Simulation summary

| Formula | Space group | Functional | Remark | ΔH_mix relative to NbMo4CuAl2 (Pm) and NbMo4PtAl2 (Pm) [meV per atom] |
|---|---|---|---|---|
| monoclinic Nb2Mo8CuPtAl4 | Cm, No. 8 | vdW-DF3-opt1 | doubtful: it includes the strain energy of another functional's geometry | -9.637 |